We ran transition-state theory on r²SCAN+rVV10 on the reaction O-WCl4* + H2 → O-WHCl3* + HCl (co-reactant's ligand exchange; following O-H* + WCl5 → O-WCl4* + HCl; the grafted W is bonded to one O and one OH of the surface) on hydroxylated α-cristobalite SiO2(101) with 4.9 single silanols per nm² (1.63 nm² cell) (remark: this method missed its lab check on barriers; the products lie above the transition state) and found that its log10 of the rate of crossing the barrier in s⁻¹ (from the gas at 1 Torr, per free site, 100 °C) is -8.9, its log10 of the rate of crossing the barrier in s⁻¹ (from the gas at 1 Torr, per free site, 200 °C) is -6.1, its log10 of the rate of crossing the barrier in s⁻¹ (from the gas at 1 Torr, per free site, 300 °C) is -4.2 and its log10 of the rate of crossing the barrier in s⁻¹ (from the gas at 1 Torr, per free site, 400 °C) is -2.9. When the reaction GeH3SiH3(g) + H* → GeH3* + SiH4(g) (exchange with a surface group; the molecule's Ge atom gives one of its own H atoms to the leaving group, and takes the surface's) at a surface Ge atom on hydrogen-passivated germanium (111) surface (1.25 nm² cell) is calculated with transition-state theory on ωB97M-V//r²SCAN+rVV10 (remark: not checked against measurements), the log10 of the rate of crossing the barrier in s⁻¹ (from the gas at 1 Torr, per free site, 300 °C) is -8.9, the log10 of the rate of crossing the barrier in s⁻¹ (from the gas at 1 Torr, per free site, 400 °C) is -7.1, the log10 of the rate of crossing the barrier in s⁻¹ (from the gas at 1 Torr, per free site, 500 °C) is -5.7, the log10 of the rate constant of crossing the barrier in s⁻¹ (from the adsorbed state, 300 °C) is -0.6, the log10 of the rate constant of crossing the barrier in s⁻¹ (from the adsorbed state, 400 °C) is 1.4 and the log10 of the rate constant of crossing the barrier in s⁻¹ (from the adsorbed state, 500 °C) is 3.0.